First-principles data

Formula, Space group, System, Method, Result
Zn2SiO4, Fd-3m, (110) surface, r2SCAN meta-GGA, γ_surf 1.03 J m-2
MnFeHfN3, "Cmc2_1, No. 36", -, r2SCAN meta-GGA, magnetization M 0.00 μB per atom
MnOs3, "P6_3/mmc, No. 194", -, r2SCAN meta-GGA, mass density 19.13 g cm⁻³; cohesive energy 6.86 eV atom⁻¹; electronic DOS g(E_F) 0.952 per eV per atom
CrRuTe3, Imm2, -, r2SCAN+rVV10, E_f -0.36 eV atom⁻¹
Cs2HgMnCl6, "I4/mmm, No. 139", -, HSE06 hybrid DFT, calculated bandgap energy 2.06 eV
GeV2S5, "P2_1/m, No. 11", -, r2SCAN+rVV10, E_f -0.92 eV atom⁻¹
MoAgAsS, "P6_3mc, No. 186", -, r2SCAN meta-GGA, V/N 18.9 Å3/atom
Y3SiH4, P4/mmm, (102) surface, r2SCAN meta-GGA, γ_surf 0.92 J m-2